First-principles data

Q: What does DFT (r2SCAN) give for Sc₂CoAu in P4/mmm?
A: The states at Fermi level with spin-orbit coupling is 0.40 per eV per atom.